Computed values

Compound & Space group & Theory & Atomic volume [Å³/atom] \\
\hline
ScAl2Si & I4/mmm & SevenNet-l3i5 (machine-learned potential) & 16.8 \\